We ran TPSSh on CsGeSbI6 [P312] and found that its computed lowest direct band-gap energy E_dir is 3.089 eV.
When MgVAsO2F8 [Cm] (on the lattice of MgNbVO2F8) is calculated with HSE06+D3(BJ), the computed lowest direct band-gap energy E_dir is 3.926 eV.
We ran HISS on Ag2SiSe3 [C2/c, no. 15] (on the lattice of Ag2SiS3) and found that its computed lowest direct band-gap energy E_dir is 0.950 eV.
When Al4BP5 [R3m, no. 160] is calculated with HSE06, the computed lowest direct band-gap energy E_dir is 1.961 eV.